Simulation summary

aqueous [Sn(NH3)(H2O)5]²⁺, distorted pentagonal pyramidal, singlet / ωB97M-V/SMD//B3LYP-D4 with no outer waters / WBI of the Sn–N bond to ammonia: 0.48 / lowest Sn–OH2 Wiberg bond index: 0.19 / greatest Sn–O_w Wiberg index among the water ligands: 0.21